Calculated properties

When glassy Se52Ge31Te17 is calculated with r²SCAN+rVV10 (remark: a learned potential made the glass; its conductivities tend to be high), the 300 K min. thermal conductivity (Cahill-Pohl) is 0.25 W/mK, the κ_min (Cahill-Pohl, high-T limit) is 0.25 W/mK, the longitudinal speed of sound is 2.20 km/s and the transverse elastic wave velocity is 1.19 km/s.

When glassy Se62Ge25Ga13 is calculated with r²SCAN+rVV10 (remark: a learned potential made the glass; its conductivities tend to be high), the 300 K min. thermal conductivity (Cahill-Pohl) is 0.33 W/mK, the κ_min (Cahill-Pohl, high-T limit) is 0.33 W/mK, the longitudinal speed of sound is 2.62 km/s and the transverse elastic wave velocity is 1.47 km/s.